{"formula": "RbLi2BO3", "sg": "Pnma", "xc": "r²SCAN+rVV10", "shear modulus [GPa]": 28, "Young's modulus [GPa]": 72}
{"formula": "LaMn4Al8", "sg": "I4/mmm", "xc": "r²SCAN", "shear modulus [GPa]": 73, "Young's modulus [GPa]": 172}
{"formula": "TiVGaN", "sg": "P6₃mc, no. 186", "xc": "r²SCAN", "shear modulus [GPa]": 124, "Young's modulus [GPa]": 298}
{"formula": "K2NiF4-type Rb2MgF4", "sg": "I4/mmm", "xc": "r²SCAN", "shear modulus [GPa]": 22.9, "Young's modulus [GPa]": 59.1}
{"formula": "MgHgZn2Se4", "sg": "I-4", "xc": "r²SCAN", "shear modulus [GPa]": 21, "Young's modulus [GPa]": 57}
{"formula": "DyZnAsO", "sg": "P4/nmm, no. 129", "xc": "r²SCAN", "shear modulus [GPa]": 41, "Young's modulus [GPa]": 106}
{"formula": "Sc₃AsTe₃", "sg": "P2₁/m, no. 11", "xc": "r²SCAN", "shear modulus [GPa]": 31, "Young's modulus [GPa]": 76}
{"formula": "2H-BaCoO₃", "sg": "P6₃/mmc, no. 194", "xc": "r²SCAN", "shear modulus [GPa]": 34, "Young's modulus [GPa]": 93}
{"formula": "ZnNiF₆", "sg": "R-3, no. 148", "xc": "r²SCAN", "shear modulus [GPa]": 37, "Young's modulus [GPa]": 87}
{"formula": "ordered Mg₀.₂₅Zn₀.₇₅Se", "sg": "P-43m, no. 215", "xc": "r²SCAN", "shear modulus [GPa]": 26, "Young's modulus [GPa]": 67}
{"formula": "HfOS", "sg": "P2₁3, no. 198", "xc": "r²SCAN+rVV10", "shear modulus [GPa]": 66, "Young's modulus [GPa]": 173}
{"formula": "Ba₃Mo₂O₇", "sg": "I4/mmm, no. 139", "xc": "r²SCAN", "shear modulus [GPa]": 67, "Young's modulus [GPa]": 172}